Simulation summary

Q: What does r²SCAN+rVV10 give for SiH2I2 on a (2×1)-O overlayer at threefold hollows on Mo(110), θ_O = 1/2 ML (associative (non-dissociative) adsorption at 0.89 nm⁻²) (remark: at best metastable, as a reacted form is lower in r2SCAN+rVV10)?
A: The d_min(I_ads-Mo_surf) is 3.11 Å, the largest Δr(I–Si) upon adsorption is 0.045 Å and the largest Δr(Si–H) upon adsorption is -0.004 Å.

Q: What does rev-vdW-DF2 give for SiF3I adsorbed on Mo/Si-terminated tetragonal MoSi2(110)?
A: The d_min(I–Mo), adsorbate I to surface Mo is 2.89 Å, the adsorbate F–Si bond length is 1.58 Å and the adsorbate Si–I bond length is 2.46 Å.